DFT results

| Crystal | Symmetry | System | Method | Remark | Result | experimental value |
|---|---|---|---|---|---|---|
| cristobalite-like GeSe2 | I-42d | F on Se's site | r2SCAN+rVV10 with HSE06 band edges | - | number of unpaired electrons in the +1 charge state 0.00; number of unpaired electrons in the 0 charge state 1; number of unpaired electrons in the -1 charge state 0.00 | - |
| olivine-type MgAl2S4 | - | Eu on the Mg site, in the growth regime where the defect forms most readily | r2SCAN with HSE06 band edges | - | defect formation energy at the valence band maximum (q = +1) -0.49 eV; defect formation energy at the valence band maximum (q = 0) 1.09 eV; defect formation energy at the valence band maximum (q = -1) 5.21 eV | - |
| 2H-WS2 | P63/mmc | C on S's site | r2SCAN+rVV10 with HSE06 band edges | further charges may be stable | number of unpaired electrons in the 0 charge state 0.00; number of unpaired electrons in the -1 charge state 1 | - |
| PtGeSe | Pca21 | N on Se's site | r2SCAN with HSE06 band edges | - | ZPL energy for electron capture by the 0 charge state 0.44 eV; relaxation energy for electron capture in charge state 0 0.45 eV; mean phonon energy ħω for electron capture at q = 0 24 meV; lower bound on the HR factor for electron capture at charge 0 18.6; classical electron capture barrier for charge state 0 0.00 eV | - |
| SrPdF4 (1 0 1) | I4/mcm | F-terminated, with Sr beneath, from the bulk band edges | r²SCAN | - | electron affinity (EA) 3.31 eV | - |
| Cs3Tb2DyS6 | C2/m | vanadium on the Dy site | r2SCAN+rVV10 with HSE06 band edges | - | photoluminescence linewidth at 300 K for recombination of a valence-band hole with the defect in charge state -1 0.40 eV | - |
| AlN | F-43m | (110) surface, ending in AlN over AlN, from the bulk band edges | r²SCAN | - | electron affinity (EA) 2.42 eV | AlN (phase not stated): electron affinity = 1.9 eV (clean surface, approximate) |
| LaMgB3O7 (1 1 0) | Cmme | terminated by half a plane of BO, with O beneath, from the bulk band edges | HSE | - | electron affinity (EA) 2.79 eV | - |